Simulation summary

| compound | space group | system | theory | remark | result |
|---|---|---|---|---|---|
| Si(111) terminated with one Cl per outermost Si atom | - | etch step (*Si)3SiCl + F(g) → Si-F-Si, with the radical bridging the two atoms whose bond has parted (F• breaking the Si-Si back bond), 1.15 nm² cell | RPBE//r2SCAN+rVV10 | not checked against measurements; its electronic state is in doubt | reaction energy relative to the separated reactants -1.90 eV |
| AlI3* → AlI2* + I* step on a NiAl(110) slab with Al/Ni termination and 2.4 acac per nm² already adsorbed | - | 1.64 nm² cell, acac: acetylacetonate | r2SCAN+rVV10//rev-vdW-DF2 | the same calculation in rev-vdW-DF2 missed its lab check on clean surfaces' barriers; the saddle has no imaginary mode on a rigid slab; DFT didn't follow the whole path | transition-state energy referenced to the vapor-phase reactant -1.70 eV |
| dissociation of adsorbed Ta(NH)Cl4 to adsorbed TaCl4 and NH on N-terminated ε-TaN(10-11) | - | - | optB88-vdW//rev-vdW-DF2 | the same calculation in rev-vdW-DF2 missed its lab check; a bond is so stretched that an adsorbate may be little more than its pieces; the saddle has no imaginary mode on a rigid slab; the barrier may be too low, as DFT didn't follow the whole path | barrier height from the adsorbed reactant to the transition state 0.85 eV |
| niobium metal | Im-3m, no. 229 | vacancy-assisted calcium migration, on Nb's site, paired with a vacancy of Nb | RPBE on r2SCAN geometries | not checked against measurements | migration barrier in all three dimensions 0.88 eV; highest saddle-point energy for solute jumps, relative to the most stable solute–vacancy pair 0.04 eV; impurity–vacancy binding energy (positive if attractive) 0.94 eV |
| extra O atom at an interstitial site near the amorphous Al2O3/amorphous InGaZnO4 interface | - | 4.1 Å into the amorphous InGaZnO4 from interface 2, bonded to 1 Ga + 1 O + 1 Zn at charge 0, bonded to 1 Al + 2 In + 1 Zn at charge -2 | HSE | one site in one model; its depth differs with its charge; this method missed its lab check | Fermi-contact term A_iso for O-17, atom of highest spin density, q = -1 -41.1 MHz |
| nucleophilic cleavage by F⁻ of the Si–N bond in the SiF3-N(SiH3)2 cluster model of Si3N4 in aqueous media | - | 4 further explicit waters, etchant at 1 mol/L, associative path | B3LYP-D4/C-PCM | this method missed its lab check; ωB97M-V's Si-N barriers are far below those from measured etch rates | ΔG at 25 °C from the lower to the upper of the two points defining the ωB97M-V barrier 50.7 kJ mol⁻¹ |
| baddeleyite (zirconium dioxide) | - | arsenic-for-oxygen substitution (As_{O}), on the O site with 3 Zr neighbours at a mean 2.09 Å, net spin 1 μB at charge +6 and 0 μB at charge +5, in a metastable form at charge +5 | DD-r2SCAN | it has rearranged away from the named sites; one charge is never the lowest (negative U); an unsure charge correction; such barriers missed their lab check, and real ones can be far lower | classical electron-capture energy barrier from the crossing of the configuration-coordinate curves, initial charge +6 2.13 eV; ΔEb for e⁻ capture (Marcus), initial charge state +6 1.57 eV |
| amorphous gallium zinc oxide with an atomic Ga:Zn ratio of 1:1 | - | Zn atom (bonded to 4 O; 2.92 Å from the defect) at an O vacancy holding one H (charge +1; as H on metal; the missing O was bonded to 2 Ga and 1 Zn; nearest metals Ga at 1.8 Å, Zn at 2.1 Å, Ga at 2.8 Å, Zn at 2.9 Å and Ga at 3.2 Å) | LAK on r2SCAN geometries | such values missed their lab check; a learned potential made the glass | C_Q (e²qQ/h) of ⁶⁷Zn -14.9 MHz |
| fluorinated monoclinic HfO2(-111), with 18.3 F per nm² | - | Xe atom (bonded to 2 F) of intact adsorbed XeF2, coverage 0.76 per nm² | PBEsol ΔSCF on r2SCAN+rVV10 geometries | its lab check passed, but had no case like this; the surface is metastable, as it has a lower form; a bond of the surface opens; less sure, as electrons probably drifted into a level that the hole pulls down | Xe 3d5/2 core ionization energy (relative to the vacuum level of the surface with no adsorbate, calibrated using one experimental peak) 679.42 eV |
| Ga on Al's site near the interface of Al2O3 on Al0.25Ga0.75N(0001) | - | 2.8 Å into the amorphous Al2O3 from interface 1, the Ga face, (0001), of Al0.25Ga0.75N against Al2O3, at a site bonded to 6 O | HISS | one site in one model; shallow levels aren't counted | stable charge state q for EF anywhere in the Al0.25Ga0.75N band gap 0.00 e |
| GaAlAs2 (P-4m2) containing 1.4×10²¹ Mg atoms/cm³ in place of 12.5% of the Ga atoms | - | ordered alloy, periodic array of neutral dopants, at the undoped r2SCAN lattice, no spin-orbit coupling | LAK on r2SCAN geometries | not checked against measurements | free-hole density normalized to the dopant density (p/N_dop) 1 |
| the first intermediate in the aqueous cleavage of the Sc-O bond of ScF2(H2O)-OSc(OH)2(H2O) (a cluster model of Sc2O3) by H2O2 (keeping its O-O bond) | - | 3 further explicit waters, etchant at 1 mol/L, a path on which the metal first binds the new group; at this point: with the bond whole and a new group other than water on the metal | B3LYP-D4/C-PCM | - | Sc–O distance to the leaving group 2.090 angstrom |
| free-standing (101) slab of tetragonal (P42/nmc) ZrO2 with 6 cation layers | - | indexed on a 3.6 × 3.6 × 5.2 Å cell, bare, doped with 1 Ca for Zr and 1 O vacancy per 45 Å² cell, dopants in the outermost cation layer | one-shot HSE06 on r2SCAN+rVV10 orbitals and geometries | the same calculation in r2SCAN+rVV10 missed its lab check; the doped film is only metastable with the dopants in the middle; includes a rearrangement of a face with the dopants in the middle | segregation energy per Ca atom from the film center, negative if favored -1.481 eV per Ca |
| antiferrodistortive STO | - | copper-for-titanium substitution (Cu_{Ti}), net spin 1 μB at charge +2 and 0 μB at charge +1 | HISS + one-dimensional multiphonon theory with HSE06 coupling | a lower electronic state was found; the carrier changes its orbital on the way; depends on the cell's size; may include a distortion of the host itself; other routes probably dominate; such values missed their lab check badly, and real capture can be far faster | direct multiphonon-emission cross section for conduction-band electron capture at 300 K, q = +2 2.6e-20 cm² |
| magnesia | Fm-3m, no. 225 | zinc-for-magnesium substitution (Zn_{Mg}), charge +1, spin 1/2, about D2h symmetry, nucleus: O with 6 Mg at 2.08 to 2.12 Å, 3.0 Å from the atom with the most spin, mean of 4 alike | r2SCAN on HSE06 geometries | - | eQV_zz/h at the ¹⁷O nucleus -0.38 MHz; net unpaired spin inside the atomic Voronoi polyhedron 0.013 electrons |
| amorphous indium gallium oxide with an atomic In:Ga ratio of 2:1 | - | O atom (bonded to 2 In and 1 Ga; 1.77 Å from the defect) at interstitial H (charge -1; as a hydroxyl; nearest metals Ga at 2.3 Å, Ga at 2.4 Å, In at 2.6 Å, In at 2.8 Å and Ga at 3.0 Å) | HSE06 on r2SCAN geometries | such values missed their lab check; a learned potential made the glass; it may ionize in a larger cell; metals trap two of the electrons, and in HSE06 such forms are almost never as stable as charge +1; includes a lasting rearrangement of the glass; the sign means little, as η is near 1 | oxygen-17 quadrupolar coupling C_Q 5.13 MHz |
| clean bixbyite Sc2O3(111) | - | ligand transfer O* + CCl4 → O-CCl3* + Cl*, which hands Cl to a top Sc atom (originally bonded to 5 O), 1.67 nm² cell | RPBE//r2SCAN+rVV10 | not checked against measurements; the ligand ends on another atom | reaction energy relative to the separated reactants -1.84 eV |
| HCOOH* → HCO* + OH* elementary step on ruthenium (0001) with 2.5 acac ligands per square nanometre | - | 1.59 nm² cell, acac: acetylacetonate | harmonic transition-state theory on r2SCAN+rVV10//rev-vdW-DF2 | the same calculation in rev-vdW-DF2 missed its lab check on clean surfaces' barriers; any barrier to entering the layer is left out | log10(sr) at 300 °C, with sr the reactive sticking coefficient without blocking by the layer 0.0 |
| HfZrO4 | Pc | Ti on Hf's site next to Y on Zr's site, polar orthorhombic phase, Hf and Zr in alternate (001) planes, charge 0, spin 1/2, about C1 symmetry, nucleus: O with 2 Hf at 2.02 to 2.19 Å and 1 Zr at 2.16 Å, 4.96 Å from the atom with the most spin | HSE | a lower, rearranged state exists | smallest-magnitude principal value of the ¹⁷O hyperfine tensor -0.19 MHz; intermediate-magnitude principal value of the ¹⁷O hyperfine tensor -0.24 MHz; principal component of A(¹⁷O) with the largest absolute value -12.2 MHz; core correction A1c to the ¹⁷O Fermi-contact hyperfine coupling 3.25 MHz |
| divanadium nitride | P-31m, no. 162 | vacancy-assisted silicon migration, on V's site, paired with a vacancy of V | PBEsol on r2SCAN geometries | the same calculation in r2SCAN missed its lab check | Ea for diffusion at constant cv 2.14 eV |
| vanadium mononitride | P-6m2, no. 187 | fluorine interstitial (F_{i}), under 1 bar of F2, if no compound forms | r2SCAN+rVV10 on rescaled r2SCAN geometries | not checked against measurements | log10 of the fluorine solubility (atoms per host atom) at 100 °C -31.4; log10 of the fluorine solubility (atoms per host atom) at 400 °C -19.8; log10 of the fluorine solubility (atoms per host atom) at 800 °C -14.4 |
| theta-Al2O3 | C2/m | Hf on Al's site next to a vacancy of Al, charge +1, spin 3/2, on the Al site with 4 O at a mean 1.77 Å and the Al site with 4 O at a mean 1.77 Å, about Cs symmetry, nucleus: Al with 6 O at 1.81 to 2.01 Å, 3.51 Å from the atom with the most spin | PBEsol on HSE06 geometries | the ground state is unsure | quadrupole coupling constant CQ(²⁷Al) -7.11 MHz; net unpaired spin inside the atomic Voronoi polyhedron -0.003 electrons |
| wurtzite AlN | P63mc | Au on Al's site, charge +2, spin 1, about C3v symmetry, nucleus: N with 3 Al at 1.96 Å and 1 Au at 2.07 Å, 3.21 Å from the atom with the most spin | HSE | - | ¹⁴N A-tensor eigenvalue of smallest magnitude -2.14 MHz; nitrogen-14 hyperfine interaction tensor eigenvalue with the middle absolute value 3.02 MHz; largest-magnitude principal component of the nitrogen-14 hyperfine interaction 3.02 MHz; core spin-polarisation contribution to the ¹⁴N Fermi contact term -0.20 MHz |
| Y,H-codoped polar orthorhombic Hf0.5Zr0.5O2 (Pca2₁) with Y on 6.25% of cation sites and H on 3.12% of anion sites | - | stress-free, one quasi-random Hf15Zr15Y2O62H2 cell, uniform polarization reversal through the tetragonal structure | GGA-PBEsol | not checked against measurements | ΔEsw (switching barrier) 54.1 meV per formula unit; energy of the polarization-reversed state with respect to the starting state, for a fixed dopant arrangement 18.2 meV per formula unit; spontaneous polarization Ps (half the switched charge along c) 50.3 μC cm⁻² |
| amorphous gallium zinc oxide with an atomic Ga:Zn ratio of 5:1 | - | O atom (bonded to 3 Ga; 3.60 Å from the defect) at interstitial H (charge +1; as a hydroxyl; nearest metals Ga at 2.5 Å, Ga at 2.6 Å, Ga at 2.6 Å, Ga at 2.7 Å and Ga at 3.3 Å) | r²SCAN | such values missed their lab check; a learned potential made the glass; includes a lasting rearrangement of the glass | oxygen-17 quadrupolar coupling C_Q -4.71 MHz; asymmetry parameter η of the electric field gradient tensor 0.78 |
| amorphous InGaZnO4 | - | Zn atom (neighbours O at 1.92, 2.00, 2.01 and 2.02 Å; nearest metal Zn at 2.92 Å; 3.98 Å from the defect) at an O vacancy with one H 2.9 Å away (charge 0; as H on metal; the missing O was bonded to 3 In and 1 Ga; the metals nearest to the vacant site are In at 1.8 Å, In at 2.2 Å, Ga at 2.2 Å, In at 3.4 Å and In at 3.6 Å) | r²SCAN | not checked against measurements; a learned potential made the glass; it may ionize in a larger cell; the isotropic part lacks core polarization; this form is never the stable one in HSE06 | a_iso(⁶⁷Zn) 15.9 MHz; zinc-67 principal hyperfine parameter A of smallest magnitude 15.2 MHz; ⁶⁷Zn HFC tensor principal value of intermediate magnitude 15.5 MHz; largest-magnitude principal component of the zinc-67 hyperfine interaction 16.9 MHz |
| the reaction AlH(CH3)2* → Al(CH3)2* + H* on Al/Sc-terminated Al3Sc(111) precovered with 8.6 Cl per nm² | - | 1.16 nm² cell | rev-vdW-DF2 | this method missed its lab check on clean surfaces' barriers; the saddle has no imaginary mode on a rigid slab; the layer rearranges into a higher form than its reference, and a lower one may exist; any barrier to entering the layer is left out | transition-state energy referenced to the vapor-phase reactant -1.24 eV |
| H-terminated Ge(100)-(2×1) (one H per dimer atom) | - | etch step (*Ge)2(*GeH)Ge• + NF3(g) → (*Ge)2(*GeH)GeF + NF2(g) (the dangling bond taking F from NF3), 1.28 nm² cell | HSE06-D3(BJ)//r2SCAN+rVV10 | its k-points omit Γ, so the gap may be too wide | E_LUMO − E_vac of the slab (after the step, any gaseous product desorbed) -3.66 eV |
| polar orthorhombic (Pca21) ZrO2 with Ca on 6.25% of the cation sites and Ta on 12.5% of the cation sites | - | stress-free, one quasi-random Zr26Ta4Ca2O64 cell, uniform polarization reversal with oxygen crossing the cation planes, through Pbcm | HSE06 on r2SCAN+rVV10 geometries | not checked against measurements | ΔEsw (switching barrier) 159.1 meV per formula unit |
| In-on-Hf substitutional defect near the amorphous HfO2/amorphous In3GaZn2O8 heterointerface | - | 0.7 Å into the amorphous HfO2 from interface 2, at a site bonded to 8 O | HSE | one site in one model; a metastable level; the glass itself may hold the carrier; this method missed its lab check | 0/-1 trap level above the valence band edge of amorphous In3GaZn2O8 0.96 eV; trap level (0/-1) below EC of a-In3GaZn2O8 1.31 eV; 0/-1 trap level above the valence band edge of amorphous HfO2 0.91 eV; trap level (0/-1) below EC of a-HfO2 4.64 eV |
| Si30C10O55H30 supercell representing OSG (SiCOH) with 1 terminal methyl per 3 Si | - | reaction Si-O + H2S → Si-SH + H-O of one molecule with one Si-O bond, at one 1.63 Å bond picked for a low transition state, with the attacked Si bonded to 4 O, and the leaving O to 2 Si at an angle of 126° to the bond | r2SCAN+rVV10 | this method missed its lab check on reaction energies; the glass is a bond-switching model | reaction Gibbs energy at 25 °C and 1 bar partial pressure of each gas 1.18 eV; reaction Gibbs energy at 400 °C and 1 bar partial pressure of each gas 1.79 eV; reaction Gibbs energy at 900 °C and 1 bar partial pressure of each gas 2.55 eV |
| amorphous In-Ga-Zn oxide (In:Ga:Zn = 5:1:6) | - | O atom (of those within 4 Å) whose 1s level changes most at an O vacancy holding two H (charge 0) | LAK on r2SCAN geometries | such values missed their lab check; a learned potential made the glass; some sites include a lasting rearrangement of the glass | mean magnitude of the ¹⁷O quadrupolar coupling constant C_Q over 6 sites 2.20 MHz; lowest absolute value of C_Q(¹⁷O) across 6 sites 1.49 MHz; 6-site maximum of the magnitude of C_Q = eQV_zz/h for O-17 2.98 MHz; site-to-site variation in the absolute ¹⁷O quadrupole coupling constant C_Q (1σ, 6 sites) 0.51 MHz |